Computed values

We ran PET-OMAD-S (machine-learned potential) on the Sb_{Cu} defect in orthorhombic Sr2CuO3 (space group Immm) (1/5 substitution) and found that its substitution energy is -0.01 eV.

We ran r2SCAN meta-GGA on the Ag_{Sr} defect in tetragonal Sr2SnO4 (space group P42/ncm) (1/8 substitution) and found that its substitution energy is 7.26 eV.